First-principles data

Task: estimate the DFT (r2SCAN) result for Cu2WO5 (C2/m).
Answer: net spin moment 0.00 μB/atom

Q: What does DFT (r2SCAN) give for Na6HgBi5 (Cmmm)?
A: The net spin moment is 0.00 μB/atom.